r2SCAN gives the cobalt gallium germanide CoGa₂Ge in P4₂/mnm, #136 an E_f of 0.01 eV/atom.

r2SCAN predicts that KBeNbO4 in P63 has a density of 3.13 g/cc, an energy relative to the most stable decomposition products of 100 meV per atom and a cohesion energy of 5.94 eV/atom.